Computed values

one Ru ad-atom on Ru(0001), θ_I = 1/4 by RPBE (remark: the same calculation in r2SCAN+rVV10 missed its lab check on metal adatoms; functionals disagree on its spin; the added element's arrangement is assumed) → E_ads (vs. isolated atom, negative = bound) -4.285 eV